Simulation summary

According to GAM, the WP2(100) surface [#36] (4.7 Å film) has a work function φ of 4.50 eV.